Simulation summary

Q: What does PET-OMAD-S (machine-learned potential) give for Au₃B₂ (space group R3̄c)?
A: The lowest Γ-point phonon frequency excluding acoustic modes (imaginary reported as negative) is 10.42 cm-1.

Q: What does LDA give for Na₂AlF₅ (space group P4/mmm)?
A: The lowest Γ-point phonon frequency excluding acoustic modes (imaginary reported as negative) is -91.73 cm-1.